First-principles data

| crystal | space group | method | result |
|---|---|---|---|
| monoclinic C17H14AgClN2O5 | P21/m | r²SCAN+rVV10 | electric field gradient Vzz at Cl 0.30 ×10²¹ V/m²; (Vxx − Vyy)/Vzz at the Cl site 0.56; absolute value of eQV_zz/h at the chlorine nucleus 0.590 MHz; highest NQR transition frequency for Cl 0.310 MHz |
| orthorhombic Ca3Au2Bi3 | Cmcm | r²SCAN+rVV10 | avg. Bader vol. (Ca) 15.3 Å^3; avg. Bader vol. (Au) 30.3 Å^3; avg. Bader vol. (Bi) 37.7 Å^3 |
| tetragonal La5Ru2Sn | I4/mcm | DFT (r2SCAN) | unscreened intraband plasma energy 2.26 eV; minimum unscreened ħω_p over polarizations 2.02 eV; ħω of the lowest plasmon 11.41 eV; quasi-static Q_LSPR (−ε1/ε2) at 633 nm 0.01; total solar absorptance of an opaque surface 41 %; VLT (10 nm film) 19 % |
| Mn(VO)2(PO4)2·4H2O | I4/m | r²SCAN+U | absolute value of eQV_zz/h at the vanadium nucleus 13.6 MHz; highest NQR transition frequency for V 2.91 MHz; electric field gradient Vzz at H 3.58 ×10²¹ V/m²; (Vxx − Vyy)/Vzz at the H site 0.10; absolute value of eQV_zz/h at the hydrogen nucleus 0.247 MHz; highest NQR transition frequency for H 0.191 MHz |
| triclinic Na2AgHgF8 | P-1 | DFT (r2SCAN) | Ag 4d electron count per atom (filled states) 8.9; centre of gravity of the occupied Ag 4d states with respect to the top of the valence band -3.49 eV; Hg 5d electron count per atom (filled states) 9.5; centre of gravity of the occupied Hg 5d states with respect to the top of the valence band -5.14 eV; F 2p electron count per atom (filled states) 5.6; centre of gravity of the occupied F 2p states with respect to the top of the valence band -2.49 eV |
| triclinic C9H11Cl3N2O5 | P-1 | r²SCAN+rVV10 | splitting of the top two valence bands 0.22 eV |
| triclinic RaAuF6 | P-1 | r²SCAN shifted to the HSE06 gap | refractive index n (λ → ∞) 1.79; optical permittivity ε_opt 3.19; real refractive index (589 nm) 1.87; long-wavelength birefringence 0.143; birefringence value (Δn) at λ = 589 nm 0.257; threshold energy for direct absorption of 1 per micrometer 2.66 eV |
| orthorhombic La4NTeSe2 | Cmcm | r²SCAN+rVV10 | unscreened intraband plasma energy 2.19 eV; minimum unscreened ħω_p over polarizations 1.66 eV; ħω of the lowest plasmon 12.02 eV; total solar absorptance of an opaque surface 62 %; VLT (10 nm film) 70 %; hyperbolic window width 0.00 eV |
| trigonal CoCrTeO6 | P-31c | r²SCAN+U | net magnetization 0.12 T; degree of spin polarisation at the Fermi energy -100 % |
| tetragonal SrPd2Zn2 | I4/mmm | DFT (r2SCAN) | NN Pd–Zn separation 2.55 Å; NN Sr–Zn separation 3.26 Å |
| BaNi3Si2 | P63/mmc | DFT (r2SCAN) | imaginary part of the dielectric constant due to interband transitions at 0.5 eV 55; imaginary part of the dielectric constant due to interband transitions at 0.75 eV 19; imaginary part of the dielectric constant due to interband transitions at 1 eV 15; imaginary part of the dielectric constant due to interband transitions at 1.25 eV 16; imaginary part of the dielectric constant due to interband transitions at 1.5 eV 14; imaginary part of the dielectric constant due to interband transitions at 2 eV 9.7 |
| tetragonal CeUZn2Sb2O2 | P4mm | DFT (r2SCAN) | mean atoms-in-molecules (AIM) charge on Ce 1.93 e; mean atoms-in-molecules (AIM) charge on U 2.06 e; mean atoms-in-molecules (AIM) charge on Zn 0.34 e; mean atoms-in-molecules (AIM) charge on Sb -0.97 e; mean atoms-in-molecules (AIM) charge on O -1.35 e |
| Sr2Ti6O11N2 | Cm | DFT (r2SCAN) | me* along b 0.93 m0; effective electron mass in the a direction 5.1 m0 |
| Rb2Pu3Se6 | C2/m | r²SCAN+rVV10 | mean atomic volume 33.8 Å3/atom |
| Pt2CdZn | P4/mmm | DFT (r2SCAN) | unscreened intraband plasma energy 7.18 eV; minimum unscreened ħω_p over polarizations 6.73 eV; quasi-static Q_LSPR (−ε1/ε2) at 633 nm 0.43; total solar absorptance of an opaque surface 35 %; VLT (10 nm film) 30 %; hyperbolic window width 0.00 eV |
| monoclinic K2PdF4 | C2/m | DFT (r2SCAN) | splitting of the top two valence bands 0.00 eV |